formula & system & functional & remark & result \\
\hline
a-In-Zn-O (In:Zn = 2:1) containing an H_i defect & N = 168 atoms, sample 7, EF − E_CBM = 0, with respect to ½H2 & DD-PBE0 & a learned potential made the glass; not checked against measurements & formation energy at the most stable site in charge state +1 -1.10 eV; defect formation energy at the lowest-energy site (q = -1, only the hydride counted for q = -1) 0.62 eV \\
isolated Mg⁰–Xe⁰ atom pair & lowest-lying state found, rV(r)/(Z_1Z_2) in atomic units & scalar-relativistic r2SCAN & not checked against measurements & Coulomb screening factor for atoms 0.5 Å apart 0.0661; Coulomb screening factor for atoms 0.6 Å apart 0.0473; Coulomb screening factor for atoms 0.7 Å apart 0.0343; Coulomb screening factor for atoms 0.8 Å apart 0.0244; Coulomb screening factor for atoms 0.9 Å apart 0.0176; Coulomb screening factor for atoms 1 Å apart 0.0130 \\
gas-phase oxidative addition IrCp(CO) + CH3OH → IrH(CH3O)Cp(CO) & - & ωB97X-D3(BJ) & - & O–H distance in the product (broken bond) 2.46 angstrom; residual O···H Mayer bond order in the product after cleavage of that bond 0.00; length of the newly formed Ir–O bond in the product 2.01 angstrom; Mayer's bond order for the new iridium-oxygen bond in the reaction product 0.69; length of the newly formed Ir–H bond in the product 1.58 angstrom; Mayer's bond order for the new iridium-hydrogen bond in the reaction product 0.88 \\
1H-MoSe2 monolayer, free-standing, with one top-side Se point vacancy and one Sn atom & - & rev-vdW-DF2 on r2SCAN+rVV10 geometries & not checked against measurements; assumes that the spin changes freely & through-sheet diffusion barrier from above, starting at the landing site 5.67 eV; activation energy for passing through the sheet from below, starting from the landing site 3.42 eV \\
an adlayer of atomic C on Si/Ti-terminated C54-TiSi2(131) (axes a < b < c) & 1.11 nm² cell & rev-vdW-DF2 & the surface itself rearranges; lies above a mixture of thinner and denser layers in rev-vdW-DF2 & Φ at 3.6 adsorbates per nm² 4.61 eV; layer-averaged Bader charge of the adsorbates at a surface density of 3.6 nm⁻² -2.22 e \\
the gas-phase reaction Ru(CO)4(NMe3) → Ru(CO)3(NMe3) + CO & - & a collision-limit estimate on ωB97M(2)//PBE0-D3(BJ) & not checked against measurements & log10(k∞,max/s⁻¹) at 200 °C 5.7; log10(k∞,max/s⁻¹) at 300 °C 8.0; log10(k∞,max/s⁻¹) at 400 °C 9.6 \\
silicon & Sb-vacancy complex (Sb(Si)–V(Si)), charge -1, atom: Si with 3 Si at 2.34 to 2.39 Å and 1 Sb at 2.83 Å, 2.3 Å from the defect & PBEsol ΔSCF on r2SCAN geometries & such values missed their lab check; the ground state's spin is unsure; one k-point can split like atoms by about 0.3 eV; the frozen core may make Si's shifts 10 to 20% too large; less sure, as charge may have moved towards the hole & Si 2p binding energy shift with respect to the pristine bulk -0.67 eV \\
bare anatase TiO2(101) slab & ordered monolayer of the thiol C6H6S (R-SH → RS* + H*, R = phenyl, H* on a surface anion) & rev-vdW-DF2 & this kind of calculation missed its lab check; at one density or more, protons moved, so the layer isn't quite the equation's product & surface coverage that minimizes the energy per molecule (out of 2.58, 3.45 and 5.17) 2.58 molecules/nm² \\